First-principles data

formula  system  theory  remark  average O 1s XPS binding-energy shift (initial-state approximation, referenced to the same atoms without the defect) [eV]
low-density non-crystalline InGaZnO4 (mass density 5.53 g/cm³)  11 non-hydroxyl O atoms (those within 4 Å of the defect) at interstitial H (charge +1; as a hydroxyl; nearest metals Zn at 2.4 Å, In at 2.6 Å, In at 2.7 Å, Ga at 2.9 Å and In at 3.4 Å)  DFT-r2SCAN  not checked against measurements; a learned potential made the glass; includes a lasting rearrangement of the glass; without the cell's charged background, about 0.2 eV higher per unit of positive charge  -0.02